Calculated properties

## RbPbF3 (#14)
r2SCAN results
magnetic moment: 0.00 μB/atom

## NiO(OH) (Fdd2)
r2SCAN results
magnetic moment: 0.25 μB/atom

## Ruddlesden-Popper Ba2SnO4
r2SCAN results
magnetic moment: 0.00 μB/atom

## MoCl3 (#163)
r2SCAN+U+rVV10 results
magnetic moment: 0.00 μB/atom

## Ce2ScSi2 (#127)
PBE results
magnetic moment: 0.27 μB/atom

## LaCuS2 (#62)
PBE results
magnetic moment: 0.00 μB/atom

## Cs2CuBeF6 (#2)
r2SCAN results
remark: the magnetic order is undecided
magnetic moment: 0.10 μB/atom

## CsLi5S3 (#12)
PBE results
magnetic moment: 0.00 μB/atom

## Mo2SiB2 (#63)
r2SCAN results
magnetic moment: 0.00 μB/atom

## Cs3Co2Fe2O8 (P1)
r2SCAN+U results
magnetic moment: 0.07 μB/atom

## MnIr2Al4 (I41/amd)
r2SCAN results
magnetic moment: 0.00 μB/atom

## ordered RuSb0.5P0.5 (#31)
r2SCAN results
magnetic moment: 0.00 μB/atom

## BaThSe3 (#62)
r2SCAN results
magnetic moment: 0.00 μB/atom

## monoclinic AgO
HSE06 results
magnetic moment: 0.00 μB/atom

## Rb2CuVCl6 (C2/m)
r2SCAN+rVV10 results
magnetic moment: 0.00 μB/atom

## LiMgBO3 (#8)
r2SCAN results
magnetic moment: 0.00 μB/atom